DFT results

Within hybrid DFT (HSE06), the tetragonal In₅P₄As(100) surface (I4̄, no. 82) (9.3 Å film) is found to have a theoretical bandgap energy of 1.54 eV.
The Fe_{Sn} defect in triclinic BaAg₂SnSe₃Te (P1, no. 1) (1 in 4) was studied in DFT (PBEsol) (remark: doubtful: the moment doesn't fit the electron count, so bands are partly filled on this k-mesh), where its theoretical highest occupied to lowest unoccupied eigenvalue gap equals 0.000 eV.
monoclinic Cd₂Hg₂Zn₄Se₇S (Pm, no. 6) was studied in hybrid DFT (HSE06), where its theoretical bandgap energy equals 1.16 eV.
Within DFT-LDA, tetragonal Ba₂AuSb (P4/mmm, no. 123) is found to have a ΔE_f of -0.85 eV/atom.
monoclinic SrMgZn₃O₅ (Cm, no. 8) was studied in hybrid DFT (HSE06) (remark: doubtful: it includes the strain energy of another functional's geometry), where its ΔH_mix relative to SrMg₄O₅ (C2/m) and SrZn₄O₅ (C2/m) equals -11.14 meV per atom.
The F_{O} defect (2-fold site) in orthorhombic BaVO₃Cl (Pnma, no. 62) (1 in 24) was studied in DFT (r2SCAN), where its substitutional energy equals -0.61 eV.
tetragonal K₂CdSnS₄ (I4̄2m, no. 121) was studied in DFT (PBEsol), where its m_e* equals 0.31 m_e.
Within DFT (r2SCAN), the Co_{Te} defect (site 2 of 5) in rhombohedral Ga₇Te₁₀ (R32, no. 155) (1 in 20) is found to have an a of 14.70 angstrom, a cell length c of 17.89 angstrom, an average nearest-neighbor distance at the 2-coordinate dopant site of 2.311 angstrom and a change in average atomic volume of 0.658 %.
Within HISS, the monoclinic ScAgF₄(010) surface (P2₁/c, no. 14) (10.3 Å film) is found to have an E_vac − E_VBM of 8.38 eV.
Hf substituting for Ti (site 1 of 3) in TaTi5C4Si2 (P-3m1) (1 in 20) was studied in DFT (r2SCAN), where its DOS near E_F (about ±0.4 eV) equals 0.310 states/eV per atom.
Within hybrid DFT (HSE06), the monoclinic CaScAuTe₃(001) surface (P2₁/m, no. 11) (9.6 Å film) is found to have an E_vac − E_VBM of 5.06 eV.
triclinic Tl₄C₂Se₅S (P1, no. 1) was studied in PET-OMat-S (machine-learned potential) (remark: doubtful: it relaxed to a cell whose proportions differ from the given one's by over 8%), where its ΔE_f equals 0.02 eV/atom.
Within AM05, a neutral C vacancy in Ge4SiC (I-4m2) (30-atom cell, from the pure elements) (remark: doubtful: it includes the strain energy of another functional's geometry) is found to have a formation energy of -1.18 eV.
A thin (010)-oriented layer of IrTe₅ (about 8 Å thick, with S for the outermost Te) was studied in DFT (PBEsol), where its average nearest-neighbor distance equals 2.530 angstrom, its thickness between the outermost atoms equals 5.799 angstrom and its distance from a substituent to the closest unsubstituted atom of the slab equals 2.222 angstrom.
Zr2Ti2PdAu (I-4m2) was studied in DFT (r2SCAN), where its ρ_calc equals 8.638 g/cm³, its average nearest-neighbor distance equals 2.857 angstrom, its a equals 4.517 angstrom, its cell length c equals 21.91 angstrom, its Zr–neighbour distance averaged over the 13 closest atoms equals 3.054 angstrom and its Ti–neighbour distance averaged over the 13 closest atoms equals 3.049 angstrom.
The (110) surface of MoRu2 (C2/m) (7.8 Å film) was studied in DFT (PBEsol), where its E_surf equals 3.36 J/m².
Within HISS, the orthorhombic Ti₆MoCo₅(010) surface (Cmmm, no. 65) (18.8 Å film) is found to have a DOS near E_F (about ±0.2 eV) of 0.438 states/eV per atom.
the hexagonal Sc₃Pt₂Ga₃(101̄0) surface (P6̄2m, no. 189) (12.2 Å film) was studied in HSE12 (remark: doubtful), where its workfunction equals 3.57 eV.
A (001) film of Ti2Nb (about 13 Å thick, with Zr for the outermost Ti) was studied in hybrid DFT (HSE06), where its theoretical bandgap energy equals 0.00 eV.
Within DFT (r2SCAN), the As_{Te} defect in rhombohedral Sc₂GeTe (R3̄m, no. 166) (1 in 7) is found to have a substitutional energy of 0.43 eV.
Within DFT (PBEsol), a (010)-oriented surface of monoclinic strontium carbonate (SrCO₃) (P2₁/m, no. 11) (7.6 Å film) is found to have a conduction band minimum below the vacuum level of 1.86 eV.
Within MACE-MPA-0+D3(BJ) (machine-learned potential), monoclinic MgPbBr₄ (P2/m, no. 10) is found to have an average volume per atom of 31.4 Å^3/atom.
the monoclinic Zr₃Zn₄In₂(110) surface (C2/m, no. 12) (7.9 Å film) was studied in DFT (PBEsol), where its theoretical bandgap energy equals 0.00 eV.
Within r2SCAN+SOC, a neutral Cu interstitial in Y4Sc3InN8 (R3m) (48-atom cell, from the pure elements) (remark: doubtful: it includes the strain energy of another functional's geometry) is found to have a formation energy of 4.06 eV.